{"formula": "β-Ga2O3", "sg": "C2/m", "case": "Be on Ga's site next to Li on Ga's site", "xc": "PBE0", "E(0/−) - E_VBM [eV]": 1.63, "E(−/2−) - E_VBM [eV]": 2.27, "E(2−/3−) - E_VBM [eV]": 2.69}
{"formula": "CdZnTe2", "sg": "P3m1", "case": "cadmium self-interstitial", "xc": "HSE06", "remark": "further charges may be stable", "E(2+/+) - E_VBM [eV]": 0.88, "E_CBM - E(2+/+) [eV]": 0.81, "E(+/0) - E_VBM [eV]": 1.25, "E_CBM - E(+/0) [eV]": 0.44}
{"formula": "CaIn2S4 (calcium indium sulfide)", "sg": "Cccm", "case": "tin dopant on an indium site", "xc": "r²SCAN with HSE06 band edges", "E(+/0) - E_VBM [eV]": 2.20, "E_CBM - E(+/0) [eV]": 0.91, "E(0/−) - E_VBM [eV]": 2.26, "E_CBM - E(0/−) [eV]": 0.85}
{"formula": "ZnTe (zinc telluride)", "case": "chlorine-hydrogen pair (Cl_Te–H_i)", "xc": "r2SCAN", "remark": "the host may rearrange around Cl_Te–H_i(-2); at or just beyond a band edge in HSE06", "E(0/2−) - E_VBM [eV]": 1.88}